DFT results

formula, symmetry, method, direct absorption onset at α = 1 μm⁻¹ [eV], computed absorption onset relative to the band gap [eV], direct absorption onset at α = 10 μm⁻¹ [eV], "linear absorption coefficient (direct transitions, 589 nm) [per μm]", ideal PCE at 0.5 μm absorber thickness (direct transitions only) [%]
SrMgMn(PO4)2, P-1, r2SCAN+U shifted to the HSE06 gap, 6.41, 1.16, 7.63, 0.00, 0.0